r2SCAN, with a whole hole gives NOBr (P2₁/c, #14) a cross-section at the first peak of the N K edge with a whole hole of 12.724 Mb, a first peak of the N K edge with a whole hole of 400.89 eV, a first inflection of the N K edge with a whole hole of 400.5 eV and a tallest peak of the N K edge with a whole hole of 400.9 eV.
phonons alone in r2SCAN, at 300 K predicts that Zr2NiGa3 (Cm) has a mean free path of electrons at 300 K in r2SCAN of 4.8 nm.
r2SCAN, with independent particles predicts that ScHf₂Sb (Cmcm, #63) has a film's extinction coefficient k at 365 nm of 2.38 and a film's refractive index n at 365 nm of 2.82.
DFT (r2SCAN) predicts that AgGa₅Se₈ (P-42m, #111) has a net moment of 0.00 μB per atom.
DFT (r2SCAN) predicts that PbLa₂S₄ (I-42d, #122) (carriers: electrons, per-atom: 0.1) has a superconducting temperature with 0.1 electrons per atom in r2SCAN of 5.8 K, a superconducting temperature by anisotropic theory with 0.1 electrons per atom in r2SCAN of 5.4 K, an electron-phonon coupling λ with 0.1 electrons per atom in r2SCAN of 0.89 and a logarithmic mean energy of the phonons that couple with 0.1 electrons per atom in r2SCAN of 9.1 meV.
phonons at Γ and the response to a field (r2SCAN) predicts that PbZrO₄ (I4₁/a, #88) has a polar phonon's effective energy of 38 meV.
Boltzmann equation in the hybrid HSE06 predicts that Ag₃Hg₂In₃Te₈ (P-4, #81) (temperature: 300) has a mean lattice thermal conductivity at 300 K by the Boltzmann equation in HSE06 of 1.34 W/(m K), a lattice thermal conductivity in its worst direction at 300 K by the Boltzmann equation in HSE06 of 1.27 W/(m K), a ratio of the best direction's lattice thermal conductivity to the worst's at 300 K by the Boltzmann equation in HSE06 of 1.08 and a mean width of the phonons, as a share of their frequency, at 300 K by the Boltzmann equation in HSE06 of 4.87 %.
r2SCAN+U with the gap of HSE06, with independent particles gives NdCu₃Ga₄O₁₂ (Im-3, #204) a film's extinction coefficient k at 248 nm of 0.93 and a film's refractive index n at 248 nm of 1.79.